Simulation summary

DFT (PBEsol) predicts that InGa6Sb7 in Imm2 (+1.5% uniaxial strain along [010]) has a unit-cell edge length a of 4.365 Å, a lattice parameter b of 31.02 Å, a c-axis lattice parameter of 6.120 Å, a ρ$_{calc}$ of 5.553 g/cm³, an average nearest-neighbour interatomic distance of 2.666 Å and a minimum distance from Sb to its nearest neighbors of 2.652 Å.
r2SCAN meta-GGA gives Cd$_{3}$SSe$_{2}$ in R3 (+2% biaxial strain in the (0001) plane) a unit-cell edge length a of 7.565 Å, a c-axis lattice parameter of 20.56 Å, a ρ$_{calc}$ of 5.155 g/cm³, an average nearest-neighbour interatomic distance of 2.611 Å, a minimum distance from Se to its nearest neighbors of 2.654 Å and a first-shell Se bond distance (max.) of 2.696 Å.
r2SCAN meta-GGA gives HfTa$_{2}$NbC$_{4}$ in Cm (-1.5% biaxial strain in the (001) plane) a unit-cell edge length a of 10.42 Å, a lattice parameter b of 3.138 Å, a c-axis lattice parameter of 5.565 Å, a ρ$_{calc}$ of 12.63 g/cm³, an average nearest-neighbour interatomic distance of 2.218 Å and a minimum distance from C to its nearest neighbors of 2.204 Å.
DFT (PBE) predicts that Ga$_{4}$Al$_{4}$N$_{7}$As in Pm has a unit-cell edge length a of 5.689 Å, a lattice parameter b of 3.245 Å, a c-axis lattice parameter of 10.97 Å, a ρ$_{calc}$ of 4.659 g/cm³, an average nearest-neighbour interatomic distance of 1.960 Å and a lattice angle β of the conventional cell of 99.72 deg.